Calculated properties

We ran r2SCAN+rVV10 on a surface Hf atom (bonded to 5 O, and to Cl of the adsorbate; 1.2 Å below the adsorbate-free surface's top heavy atom; one of 2 alike) beside reacted AlCl3 (split into AlCl2 (on Hf and O) and Cl (on Hf)) on bare (001) surface of monoclinic HfO₂ (coverage = 0.95/nm2) (remark: the surface is metastable, as it has a lower form; other products may be lower) and found that its smallest bonded Hf–O distance is 1.91 Å, its longest Hf–O bond is 2.63 Å and its interatomic distance of the Hf-Cl bond (substrate to adsorbate) is 2.53 Å.